HgBeS2 (Cm) / PBEsol / lowest optical phonon at the zone centre (negative if imaginary): 23.83 cm⁻¹
tetragonal SrAgSi (No. 119) / PET-MAD-S 1.6 (machine-learned potential) / lowest optical phonon at the zone centre (negative if imaginary): 75.90 cm⁻¹
W2RuAl3 (P63/mmc) / MACE-MPA-0 (machine-learned potential) / lowest optical phonon at the zone centre (negative if imaginary): 70.90 cm⁻¹
CdHgS2 (R3m), at 4.5 GPa / HSE06 / lowest optical phonon at the zone centre (negative if imaginary): 19.75 cm⁻¹
Li2BeSi (F-43m) / PET-OMAD-S (machine-learned potential) / lowest optical phonon at the zone centre (negative if imaginary): 334.8 cm⁻¹
tetragonal Ti5MoCo4 (No. 123), +1.5% biaxial strain in the (110) plane / r2SCAN / lowest optical phonon at the zone centre (negative if imaginary): 58.68 cm⁻¹
tetragonal Nb2Pd (No. 140), -2.4% biaxial strain in the (001) plane / HSE06 / lowest optical phonon at the zone centre (negative if imaginary): 64.62 cm⁻¹
Ca2HgGe (Fm-3m) / r2SCAN / lowest optical phonon at the zone centre (negative if imaginary): 67.46 cm⁻¹
monoclinic silica (No. 14), +1.5% biaxial strain in the (100) plane, other dimensions held / PBEsol / lowest optical phonon at the zone centre (negative if imaginary): 25.14 cm⁻¹ / mean electronic relative permittivity: 2.222 / long-wavelength refractive index (mean over directions): 1.491 [lab value: unstrained SiO2 (amorphous): electronic permittivity = 2.13; unstrained SiO2 (cristobalite): refractive index = 1.487 (at 589 nm)]
tetragonal CaHfPt2Sn (No. 119) / HSE06 / lowest optical phonon at the zone centre (negative if imaginary): 80.79 cm⁻¹
tetragonal NiSiP2 (No. 115) / PET-OMat-S (machine-learned potential) / lowest optical phonon at the zone centre (negative if imaginary): 122.0 cm⁻¹
AuSnBi (P3m1) / PET-OMat-S (machine-learned potential) / lowest optical phonon at the zone centre (negative if imaginary): 74.20 cm⁻¹
tetragonal Cu4TiTe4 (No. 121) / r2SCAN / lowest optical phonon at the zone centre (negative if imaginary): 63.63 cm⁻¹ / mean lattice thermal conductivity at 300 K: 3.760 W/(m K) / lattice thermal conductivity across the c axis at 300 K: 4.011 W/(m K) / lattice thermal conductivity along the c axis at 300 K: 3.259 W/(m K) / mean lattice thermal conductivity at 300 K with a single isotope of each element: 3.790 W/(m K)
AuI (P-3m1) / PBEsol+D3(BJ) / lowest optical phonon at the zone centre (negative if imaginary): 42.03 cm⁻¹
CaTl2I4 (C2/m) / MACE-MPA-0 (machine-learned potential) (remark: doubtful: it relaxed to a cell whose proportions differ from the given one's by over 8%) / lowest optical phonon at the zone centre (negative if imaginary): 16.03 cm⁻¹
orthorhombic ordered Mo0.5W0.5Ge2 (No. 65), at 6 GPa / r2SCAN / lowest optical phonon at the zone centre (negative if imaginary): 134.0 cm⁻¹